Calculated properties

HSE06-D3(BJ) on r²SCAN+rVV10 geometries run on 6-layer MoS2 in AbA BcB AbA CaC BcB CaC stacking, stacking notation starts at the bottom, capitals mark anions (remark: not checked against measurements) finished: electrostatic potential step (vacuum above minus below) = 54.1 mV, out-of-plane 2D polarization (positive upward) = 0.479 pC/m
HSE06-D3(BJ) on r²SCAN+rVV10 geometries run on bilayer of GaSe-type Ga2SSe (S-Ga-Ga-Se from the bottom) on H-MoTe2 in AbA AccA stacking, stacking written from the bottom layer up, anion sites capitalized, lattice mismatch fully accommodated by strain (remark: not checked against measurements) finished: electrostatic potential step (vacuum above minus below) = 243.5 mV
rev-vdW-DF2 run on AbbA BcA ZrSSe/GaSe bilayer, ZrSSe on top with its S plane facing GaSe, then Zr, then Se, stacking written from the bottom layer up, anion sites capitalized, lattice mismatch fully accommodated by strain (remark: not checked against measurements) finished: electrostatic potential step (vacuum above minus below) = -98.9 mV, interlayer shear mode of rigid layers = 14.9 cm-1, interlayer breathing mode of rigid layers = 30.9 cm-1
optB86b-vdW run on bilayer of PtSSe (Se-Pt-S from the bottom) on H-MoTe2 in AbA CaB stacking, stacking written from the bottom layer up, anion sites capitalized, lattice mismatch fully accommodated by strain (remark: not checked against measurements) finished: electrostatic potential step (vacuum above minus below) = -809.7 mV, interlayer shear mode of rigid layers = 16.1 cm-1, interlayer breathing mode of rigid layers = 25.4 cm-1
rev-vdW-DF2 run on bilayer of α-In2Se3-type Al2Se3 (fourfold side down) in AbBcA AcCbA stacking, stacking notation starts at the bottom, capitals mark anions (remark: not checked against measurements; rough, as the gap is nearly or fully closed) finished: electrostatic potential step (vacuum above minus below) = -3297.1 mV
optB86b-vdW run on a bilayer of GaSe-type In2SSe (S-In-In-Se from the bottom) on InSe in AbbA AccA stacking, sites lettered from the bottom, anions in capitals, strained to a common lattice (remark: not checked against measurements) finished: electrostatic potential step (vacuum above minus below) = 240.7 mV
HSE06-D3(BJ) on r²SCAN+rVV10 geometries run on parallel bilayer of CdI2-type ZnBr2 on PtSe2 in AbC CaB stacking, stacking written from the bottom layer up, anion sites capitalized, lattice mismatch fully accommodated by strain (remark: not checked against measurements) finished: electrostatic potential step (vacuum above minus below) = 69.3 mV
HSE06-D3(BJ) on r²SCAN+rVV10 geometries run on bilayer of ZrSSe (S-Zr-Se from the bottom) on HfSe2 in AbC BaC stacking, stacking written from the bottom layer up, anion sites capitalized, lattice mismatch fully accommodated by strain (remark: not checked against measurements) finished: electrostatic potential step (vacuum above minus below) = -95.2 mV
HSE06-D3(BJ) on r²SCAN+rVV10 geometries run on bilayer of GaSe-type GaInTe2 (Te-Ga-In-Te from the bottom) in AbbA CbbC stacking, stacking notation starts at the bottom, capitals mark anions (remark: not checked against measurements) finished: electrostatic potential step (vacuum above minus below) = -240.4 mV
optB86b-vdW run on bilayer of H-WSeTe (Se-W-Te from the bottom) in AbA CaC stacking, stacking notation starts at the bottom, capitals mark anions (remark: not checked against measurements) finished: electrostatic potential step (vacuum above minus below) = 1307.7 mV, interlayer shear mode of rigid layers = 13.1 cm-1, interlayer breathing mode of rigid layers = 23.6 cm-1
HSE06-D3(BJ) on r²SCAN+rVV10 geometries run on bilayer of PtSSe (S-Pt-Se from the bottom) on PtSSe (Se-Pt-S from the bottom) in AcB CaB stacking, stacking notation starts at the bottom, capitals mark anions (remark: not checked against measurements) finished: electrostatic potential step (vacuum above minus below) = -96.1 mV
HSE06-D3(BJ) on r²SCAN+rVV10 geometries run on AbA BcB-stacked Janus bilayer WSSe (S-W-Se/Se-W-S), biaxially strained by +2%, stacking written from the bottom layer up, anion sites capitalized (remark: not checked against measurements) finished: electrostatic potential step (vacuum above minus below) = -40.0 mV